DFT (PBEsol) predicts that PdPt5ZnAl (space group #24) has a ΔEf of -0.51 eV per atom.

DFT (PBEsol) predicts that the (110) surface of chalcopyrite InGaP2 (space group I-42d) (8.0 Å film) has a valence band maximum below the vacuum level of 5.30 eV.

DFT (PBE) gives a neutral V_N center in rock-salt scandium mononitride (Sc-rich case, periodic cell with 32 atoms) an E_f of -0.53 eV.

HSE06@PBE gives an ultrathin sheet of In2SeS (space group #156) (1L nanosheet) a computed energy band gap of 2.46 eV.

PBE+D3(BJ) gives In2PAs (space group #122) a directionally averaged hole effective mass (harmonic mean) of 0.065 m_0.

DFT (PBE) gives the (110) surface of L10 NiFe (space group P4/mmm) (10.5 Å film) (remark: doubtful) a near-EF spin polarization of -69.91 %.

DFT (PBE) gives a Na_K center (site 1 of 2) in KAuC2N2 (space group #148) (1 of 6 replaced) an energy of substitution of 0.37 eV.

WC predicts that a LiCoF4(010) slab (space group #14) (film thickness 4.8 Å) (remark: not the ground state; doubtful: the gap is so narrow that the bands may be crossed or inverted) has a computed energy band gap of 0.12 eV.

DFT-LDA predicts that a slab cut parallel to the (001) plane of LiZn (thickness ≈ 7 Å, Ag substituted for the outermost Li) has an average nearest-neighbor distance of 2.566 angstrom, a vertical distance between the top and bottom atoms of 6.053 angstrom and a nearest-neighbour separation between a substitutional atom and the host film of 2.599 angstrom.

PBE+D3(BJ) gives a GaAlNP(11-20) slab (space group #160) (film thickness 3.5 Å) a valence band maximum below the vacuum level of 5.73 eV.

DFT (PBEsol) gives Nb4CN2 (space group #119) a ΔEf of -0.97 eV per atom.

r2SCAN meta-GGA gives Sb substituting for Bi in BiPd (space group P63/mmc) (6.25% Sb) a cell length a of 4.273 angstrom, a unit cell dimension c of 5.700 angstrom, an average bond length at the dopant site (6 nearest neighbors) of 2.757 angstrom and a relative change in volume per atom of -0.683 %.

DFT-LDA gives an ultrathin sheet of Bi2SSe2 (space group #166) (1L nanosheet) a valence band maximum below the vacuum level of 6.17 eV.

DFT (PBEsol) gives a CSi3(11-20) slab (space group #156) (film thickness 8.4 Å) an average nearest-neighbor distance of 1.991 angstrom, a slab thickness between the outermost nuclei of 8.043 angstrom and a minimum interatomic distance of 1.820 angstrom.

DFT (PBEsol) predicts that NbWMo2 (space group #65) has a lowest zone-center optical phonon frequency (negative if imaginary) of 98.34 1/cm.

SCAN gives the (001) surface of OsSbSe (space group P21/c) (8.9 Å film) a workfunction of 4.76 eV.

DFT (PBEsol) predicts that MgHg3S2O2 (space group P3m1) has a cell volume per atom of 19.8 Å^3/atom.

PW91 gives a HfTiSi2(010) slab (space group #26) (film thickness 10.2 Å) a density of electronic states g(E) within roughly 0.2 eV on either side of the Fermi level of 0.678 states/eV per atom.

PBE+D3(BJ) gives Sn4S5Se3 (space group #6) a cell length a of 6.457 angstrom, a unit-cell parameter b of 3.738 angstrom, a unit cell dimension c of 11.80 angstrom and a β (conventional cell) of 90.33 degrees.

vdW-DF predicts that a PdNiSi2(010) slab (space group #31) (film thickness 16.1 Å) has a density of electronic states g(E) within roughly 0.2 eV on either side of the Fermi level of 0.417 states/eV per atom.

DFT (PBE) predicts that a Cr_Mo center in WMoS2Se2 (space group #187) (1 of 4 replaced) (remark: doubtful: it includes the strain energy of another functional's geometry) has an energy of substitution of 0.99 eV.

r2SCAN meta-GGA predicts that Ba2ZrTiO6 (space group #123) has a cell volume per atom of 13.9 Å^3/atom.

DFT-LDA gives a TiVGe2Si2(100) slab (space group #5) (film thickness 6.3 Å) (remark: doubtful: it includes the strain energy of another functional's geometry) a surface energy of 1.93 J/m².

DFT (PBE) gives a TiNb2Al9(100) slab (space group #12) (film thickness 20.4 Å) (remark: doubtful: it includes the strain energy of another functional's geometry) a surface energy of 1.68 J/m².